First-principles data

ordered Cs₀.₅Li₂.₅Bi (P3m1, #156) was studied in DFT-r2SCAN, where its formation energy from the elements equals -0.57 eV atom⁻¹.
Within SCAN+rVV10, Mg₅SrSeS₅ (P1, #1) (remark: doubtful: it includes the strain energy of another functional's geometry) is found to have a formation energy from the elements of -1.76 eV atom⁻¹.